DFT results

DFT-r2SCAN predicts that Pa2Sc2ZrPt5 (Cmcm) (no spin) has a density of 13.27 g/cm³, an atomization energy per atom of 6.65 eV per atom and an electronic density of states at the Fermi level N(E$_{F}$) of 0.937 per eV per atom. r²SCAN+rVV10 predicts that PtGeTe (P2$_{1}$/c, #14) has a density of 10.24 g/cm³, an atomization energy per atom of 4.72 eV per atom and an electronic density of states at the Fermi level N(E$_{F}$) of 0.055 per eV per atom. DFT (LDA) predicts that barium strontium tin nitride (Ba$_{2}$SrSnN) (R-3m, #166) has a density of 5.57 g/cm³ and an electronic density of states at the Fermi level N(E$_{F}$) of 0.89 per eV per atom. DFT-PBE predicts that cubic antiperovskite Sr$_{3}$SnO has a density of 4.77 g/cm³, an energy relative to the most stable decomposition products of -44 meV/atom, an atomization energy per atom of 3.73 eV per atom and an electronic density of states at the Fermi level N(E$_{F}$) of 0.01 per eV per atom. When it is measured, the density is 4.78 g/cm³ (perovskite type). DFT-r2SCAN predicts that HfOsSi (P21/m) has a density of 13.88 g/cm³, an energy relative to the most stable decomposition products of 80 meV/atom, an atomization energy per atom of 7.21 eV per atom and an electronic density of states at the Fermi level N(E$_{F}$) of 0.40 per eV per atom. DFT-r2SCAN predicts that barium titanium sulfide (BaTiS$_{3}$) (P6$_{3}$mc, #186) has a density of 3.99 g/cm³ and an atomization energy per atom of 5.06 eV per atom. DFT-r2SCAN predicts that actinium magnesium titanium oxide (Ac$_{2}$MgTiO$_{6}$) (R-3, #148) has a density of 8.14 g/cm³, an energy relative to the most stable decomposition products of -58 meV/atom and an atomization energy per atom of 6.61 eV per atom. DFT-r2SCAN predicts that HgPt3O4 (Cmmm) has a density of 12.65 g/cm³, an energy relative to the most stable decomposition products of 81 meV/atom and an atomization energy per atom of 4.06 eV per atom.